1. H$_{2}$O on Cp-precovered Mo(321) (2.4 Cp/nm²), 1.67 nm² cell: rev-vdW-DF2 (remark: this method missed its lab check on clean surfaces; the layer has a lower arrangement that the search missed; the clean surface's cell may differ in width) coverage-induced change in adsorption energy from the clean surface (positive if weaker) 0.25 eV
2. Ru(dmbd)(CO)3 adsorbed on Ru(10-15) precovered with 5.9 NH per nm², 1.69 nm² cell, dmbd: 2,3-dimethylbutadiene: RPBE//rev-vdW-DF2 (remark: the same calculation in rev-vdW-DF2 missed its lab check on clean surfaces; the layer rearranges into a higher form than its reference, and a lower one may exist; an adsorbed state may be short-lived; it may split as it lands; the search may have missed a lower arrangement of the layer) coverage-induced change in adsorption energy from the clean surface (positive if weaker) 1.60 eV
3. Ir(cod)Cp adsorbed on Ir(111) precovered with 1.2 (Cp) per nm², 1.61 nm² cell, cod: 1,5-cyclooctadiene: RPBE//rev-vdW-DF2 (remark: the same calculation in rev-vdW-DF2 missed its lab check on clean surfaces; it binds differently on the clean surface) coverage-induced change in adsorption energy from the clean surface (positive if weaker) 0.09 eV